crystal & space group & case & functional & result \\
\hline
orthorhombic Ag1 Co5 F12 & Cmmm & - & PBE+U & magnetization M 0.20 μ_B/atom \\
Sr2ScNbO6 & P4/mmm & - & MACE-MPA-0 (machine-learned potential) & lowest zone-centre optic mode frequency (negative when imaginary) -168.4 cm-1 \\
trigonal Ge2 Sb1 Sc1 Te5 & P3m1 & +1% strain applied along the [11$\bar{2}$0] axis & rev-vdW-DF2 & average lateral strain -0.274 % \\
monoclinic Mo1 N2 Ti1 & Cc & -1.5% (100) biaxial strain & DFT-r2SCAN & lattice parameter a 5.841 Å; lattice constant b 9.873 Å; c lattice constant 5.429 Å; density 7.291 g/cm^3; average nearest-neighbor distance ⟨d$_{NN}$⟩ 2.117 Å; shortest bond length from N to its first coordination sphere 2.098 Å \\